{"formula": "MgO", "sg": "Fm-3m", "case": "Sc on Mg's site next to a vacancy of Mg, charge -1", "xc": "r²SCAN", "Mg Bader charge averaged over 2 atoms located 4.5 Å from the center of the defect [e]": 1.66, "Mg Bader charge averaged over 2 atoms located 5.3 Å from the center of the defect [e]": 1.66}